According to MACE-MPA-0 (machine-learned potential), cubic CsRbPtCl$_{6}$ (space group No. 216) has an energy of mixing from Cs2PtCl6 and Rb2PtCl6 in the Fm-3m structure of 2.220 meV/atom.